[RPBE at r2SCAN's lattice] zinc-blende GaAs in F-43m, Li on Ga's site, charge -2, Td symmetry: mean Li–As distance over 4 neighbors of the defect Li atom in a 64-site cell with one k-point = 2.374 Å